First-principles data

CsIn3 (space group F222); GGA-PBEsol; electronic density of states near the Fermi level (within about 0.4 eV): 0.216 states/eV per atom
TaMo<sub>3</sub>Se<sub>8</sub> (space group P-6m2); r²SCAN+rVV10; electronic density of states near the Fermi level (within about 0.4 eV): 0.200 states/eV per atom
SrPdIn4 (space group P21/m), Ni substituting for Pd, 1 in 4; SOGGA; electronic density of states near the Fermi level (within about 0.4 eV): 0.406 states/eV per atom
Cr<sub>4</sub>GeSe<sub>8</sub> (space group R-3m), point defect Pb<sub>Cr</sub> (site 2 of 2), 1 out of 8; GGA-PBEsol; electronic density of states near the Fermi level (within about 0.4 eV): 0.534 states/eV per atom; spin polarisation of the electronic states near the Fermi level: 65.58 %; net spin magnetisation per cell: 17.87 μ_B; max. atomic spin moment m<sub>s</sub>: 2.876 μ_B
Ag<sub>3</sub>Cu<sub>2</sub>InSn<sub>2</sub> (space group Pm); GGA-PBEsol; electronic density of states near the Fermi level (within about 0.4 eV): 0.314 states/eV per atom
Zr<sub>3</sub>NiO (space group Cmcm), point defect Ge<sub>Ni</sub>, 1 out of 6; HSE06; electronic density of states near the Fermi level (within about 0.4 eV): 0.489 states/eV per atom
Al2Cu2Co2TiHf (space group P-4m2), neutral aluminum monovacancy (8-fold site), 32-atom cell; r²SCAN+SOC; electronic density of states near the Fermi level (within about 0.4 eV): 0.688 states/eV per atom
Ta<sub>5</sub>NbC<sub>6</sub> (space group P-3m1), point defect B<sub>i</sub> (q = 0), 48 atoms per supercell; r²SCAN+SOC; electronic density of states near the Fermi level (within about 0.4 eV): 0.293 states/eV per atom
Ca<sub>3</sub>N (space group P6<sub>3</sub>/mcm), point defect C<sub>N</sub>, 1 out of 6; SG4; electronic density of states near the Fermi level (within about 0.4 eV): 0.579 states/eV per atom
La<sub>2</sub>RhSi<sub>3</sub> (space group P6/mmm); optB88-vdW; electronic density of states near the Fermi level (within about 0.4 eV): 0.462 states/eV per atom
MgMoIr<sub>2</sub> (space group P4/mmm), point defect Pt<sub>Ir</sub>, 1 out of 16; r²SCAN+SOC; electronic density of states near the Fermi level (within about 0.4 eV): 0.541 states/eV per atom
Hf<sub>3</sub>TiSe<sub>6</sub>Te<sub>2</sub> (space group P2/m), point defect V<sub>Se</sub> (q = 0) (next to 2 Hf and 1 Ti), 24 atoms per supercell; rVV10; electronic density of states near the Fermi level (within about 0.4 eV): 0.561 states/eV per atom
Nb<sub>8</sub>As<sub>3</sub>P<sub>5</sub> (space group Cmm2); vdW-DF3-opt1; electronic density of states near the Fermi level (within about 0.4 eV): 0.293 states/eV per atom
Ti<sub>4</sub>GaC<sub>2</sub>S (space group P-6m2), point defect Ge<sub>Ga</sub>, 1 out of 4; TASK; electronic density of states near the Fermi level (within about 0.4 eV): 0.299 states/eV per atom
Yb<sub>2</sub>AgAuIn<sub>4</sub> (space group Amm2); HSE06; electronic density of states near the Fermi level (within about 0.4 eV): 0.273 states/eV per atom; enthalpy of mixing ΔH<sub>mix</sub> from the Cmcm end members YbAuIn<sub>2</sub> and YbAgIn<sub>2</sub>: 3.610 meV atom⁻¹
CaRuFeSi<sub>2</sub> (space group I-4m2), point defect Co<sub>Fe</sub>, 1 out of 5; GGA-PBEsol (remark: doubtful: the average over energy may be far from the value at the Fermi level itself, and can even change the other way); electronic density of states near the Fermi level (within about 0.4 eV): 0.710 states/eV per atom
SrScAs (space group P4/nmm), neutral As vacancy, 48-atom cell; HISS; electronic density of states near the Fermi level (within about 0.4 eV): 0.520 states/eV per atom
VW<sub>3</sub>N<sub>4</sub> (space group Pmm2); EV93; electronic density of states near the Fermi level (within about 0.4 eV): 0.526 states/eV per atom
Hf<sub>3</sub>Zr<sub>3</sub>CoIn<sub>2</sub> (space group P-62m); LDA; electronic density of states near the Fermi level (within about 0.4 eV): 1.071 states/eV per atom
Ni<sub>2</sub>Au<sub>2</sub>In (space group C2/c), point defect Pb<sub>In</sub>, 1 out of 6; vdW-DF2; electronic density of states near the Fermi level (within about 0.4 eV): 0.629 states/eV per atom
Ca3Cu4 (space group R-3); HSE06; electronic density of states near the Fermi level (within about 0.4 eV): 0.381 states/eV per atom
Ni<sub>6</sub>BSi<sub>2</sub> (space group P31m), point defect V<sub>Ni</sub> (q = 0) (13-fold site), 27 atoms per supercell; HSE12; electronic density of states near the Fermi level (within about 0.4 eV): 0.250 states/eV per atom
G-phase MnAl<sub>12</sub>; r²SCAN+SOC; electronic density of states near the Fermi level (within about 0.4 eV): 0.284 states/eV per atom
NbMnIrAl (space group F-43m), point defect Ga<sub>Al</sub>, Ga doping level: 12.5%; GGA-PBEsol (remark: doubtful: the average over energy may be far from the value at the Fermi level itself, and can even change the other way); electronic density of states near the Fermi level (within about 0.4 eV): 0.311 states/eV per atom